formula & space group & case & method & remark & formation energy [eV] \\
\hline
CrAu3 & I4/mmm & neutral Au vacancy (site 2 of 2), 32-atom cell, Au-rich & r2SCAN & doubtful & 0.82 \\
Mo$_2$Ru$_3$Si$_3$Ge$_2$ & P2/m & neutral Ge monovacancy, 30-atom cell, from the pure elements & r2SCAN+rVV10 & doubtful: it includes the strain energy of another functional's geometry & 0.84 \\
In3AlAs4 & R-3m & neutral As vacancy (next to 3 Al and 3 In), 32-atom cell, from the pure elements & PBEsol & - & 0.67 \\
SrAgSi & P63/mmc & neutral C interstitial, 24-atom cell, from the pure elements & PET-OMat-S (machine-learned potential) & - & 2.21 \\
SrLaSi$_4$ & I$\bar{4}$m2 & neutral Sr self-interstitial, 30-atom cell, from the pure elements & optB88-vdW & doubtful: it includes the strain energy of another functional's geometry & 4.55 \\
V2Pd & Fd-3m & neutral Pd vacancy, 24-atom cell, V-rich & r2SCAN & - & 3.77 \\
ordered Mg$_{0.5}$Cd$_{0.5}$Te & C2/m & neutral Te monovacancy (next to 4 Cd and 2 Mg), 48-atom cell, from the pure elements & r2SCAN+SOC & doubtful: it includes the strain energy of another functional's geometry & 1.29 \\
Sr$_3$Pt$_7$Zn$_2$ & C2/m & neutral Pt on the Zn site, 48-atom cell, from the pure elements & PET-MAD-S 1.6 (machine-learned potential) & - & 0.67 \\
InGaSe$_3$ & Cc & neutral Se monovacancy (next to 1 Ga and 1 In), 30-atom cell, from the pure elements & r2SCAN+D4 & - & 1.48 \\
GaAl$_2$N$_2$As & P1 & neutral Cu in an interstitial position, 24-atom cell, from the pure elements & r2SCAN+SOC & doubtful: it includes the strain energy of another functional's geometry & 2.30 \\
Ag$_3$BiSe$_4$ & Pmn2$_1$ & neutral Se monovacancy (site 1 of 3), 32-atom cell, from the pure elements & HSE06 & doubtful: it includes the strain energy of another functional's geometry & 0.28 \\
Mg$_2$Cd$_2$SeTe$_3$ & Pmm2 & neutral Te monovacancy (site 2 of 2), 32-atom cell, from the pure elements & r2SCAN & - & 3.03 \\
Hf$_3$S$_5$Te & P31m & neutral S on the Te site, 54-atom cell, from the pure elements & vdW-DF2 & doubtful: it includes the strain energy of another functional's geometry & -1.84 \\
K$_2$NaAg$_3$C$_6$N$_6$ & P$\bar{3}$1m & neutral N monovacancy, 36-atom cell, from the pure elements & r2SCAN & - & 5.51 \\
V$_5$Mo & P$\bar{3}$m1 & neutral Mo monovacancy, 36-atom cell, V-rich & HSE06 & doubtful: it includes the strain energy of another functional's geometry & 3.13 \\
Mg$_3$IrZn$_8$ & Cm & neutral Mg monovacancy (next to 1 Ir, 3 Mg and 12 Zn), 36-atom cell, from the pure elements & r2SCAN+SOC & doubtful: it includes the strain energy of another functional's geometry & 1.11 \\
Zr$_3$S & P1 & neutral Zr monovacancy (13-fold site), 32-atom cell, S-rich & HSE06 & doubtful: it includes the strain energy of another functional's geometry & 0.76 \\
Sc$_{10}$Ga$_3$Sb$_3$ & P$\bar{6}$2m & neutral Sc on the Sb site, 32-atom cell, from the pure elements & PBEsol & - & 3.72 \\
Hg$_3$Zn$_3$Se$_2$Te$_4$ & Pmm2 & neutral Se monovacancy (next to 4 Zn), 24-atom cell, from the pure elements & r2SCAN+D3(BJ)-ATM & - & 3.56 \\
Zn2GeO4 & R-3 & neutral O vacancy (site 2 of 4), 42-atom cell, from the pure elements & LDA & doubtful: it includes the strain energy of another functional's geometry & 4.44 \\
Na$_2$HOBr & P2$_1$/m & neutral Br monovacancy, 30-atom cell, from the pure elements & PBEsol & - & 3.95 \\
GaAl$_5$PAs$_5$ & R3 & neutral As monovacancy (site 2 of 3), 24-atom cell, from the pure elements & LAK & doubtful: it includes the strain energy of another functional's geometry & 4.20 \\
Y8C3NS4 & R-3m & neutral S vacancy (site 1 of 2), 32-atom cell, from the pure elements & PBEsol & - & 4.72 \\
rhombohedral Y2Fe17 & R-3m & neutral Fe vacancy (13-fold site), 38-atom cell, Y-rich & PBEsol & - & 1.98 \\